Calculations on MoBr4 adsorbed on Mo(110) precovered with 14.3 Zn per nm² (1.12 nm² cell) with optB88-vdW//rev-vdW-DF2 (remark: the same calculation in rev-vdW-DF2 missed its lab check on clean surfaces; an adsorbed state may be short-lived; it may split as it lands) yield a weakening of adsorption relative to the clean surface (positive if weaker) of 3.74 eV. Calculations on RuCp2 adsorbed on Ru(0001) precovered with 1.3 (Cp) per nm² (1.59 nm² cell) with r2SCAN+rVV10//rev-vdW-DF2 (remark: the same calculation in rev-vdW-DF2 missed its lab check on clean surfaces; it binds differently on the clean surface) yield a weakening of adsorption relative to the clean surface (positive if weaker) of 0.58 eV. Calculations on NH2* on Ir(111) at an EtCp precoverage of 1.2 nm⁻² (1.61 nm² cell) with RPBE//rev-vdW-DF2 (remark: the same calculation in rev-vdW-DF2 missed its lab check on clean surfaces; the clean surface's cell may differ in width) yield a weakening of adsorption relative to the clean surface (positive if weaker) of 0.19 eV. With optB88-vdW//rev-vdW-DF2, we obtain for Si2Cl6 adsorbed on Si-terminated CoSi2(111) precovered with 2.0 Co(Cp) per nm² (1.49 nm² cell) (remark: the same calculation in rev-vdW-DF2 missed its lab check on clean surfaces; the clean surface's cell may differ in width) a weakening of adsorption relative to the clean surface (positive if weaker) of -0.24 eV. With r2SCAN+rVV10//rev-vdW-DF2, we obtain for BH3(ads) on Rh(111) with an initial acetylacetonate coverage of 1.9 per nm² (1.57 nm² cell, acac: acetylacetonate) (remark: the same calculation in rev-vdW-DF2 missed its lab check on clean surfaces; the slab's lower magnetic state isn't used; the clean surface's cell may differ in width) a weakening of adsorption relative to the clean surface (positive if weaker) of 0.20 eV. Calculations on H2 on Al/Sc-terminated Al3Sc(111) in the presence of preadsorbed nitrogen (13.8 × 10¹⁴ atoms/cm²) (1.16 nm² cell) with rev-vdW-DF2 (remark: this method missed its lab check on clean surfaces; the surface itself rearranges; the layer rearranges into a lower form than its reference; the layer is metastable; it binds differently on the clean surface) yield a weakening of adsorption relative to the clean surface (positive if weaker) of 0.20 eV. Calculations on atomic H adsorbed on Al-terminated θ-CuAl2(001) precovered with 2.2 acac per nm² (1.83 nm² cell, acac: acetylacetonate) with r2SCAN+rVV10//rev-vdW-DF2 (remark: the same calculation in rev-vdW-DF2 missed its lab check on clean surfaces; the layer has a lower arrangement that the search missed; the clean surface's cell may differ in width) yield a weakening of adsorption relative to the clean surface (positive if weaker) of -0.37 eV. With r2SCAN+rVV10//rev-vdW-DF2, we obtain for Ni(CO)4 adsorbed on (110)-oriented, Al/Ni-terminated NiAl after prior adsorption of 6.4 CO per nm² (0.94 nm² cell) (remark: the same calculation in rev-vdW-DF2 missed its lab check on clean surfaces; it binds differently on the clean surface) a weakening of adsorption relative to the clean surface (positive if weaker) of 0.37 eV.